DFT results

compound  symmetry  system  theory  substitution energy [eV]
trigonal Ti$_{6}$Al$_{2}$N  P$\bar{3}$m1  germanium atom occupying an aluminum lattice site, 1 of 6 replaced  r²SCAN  -0.53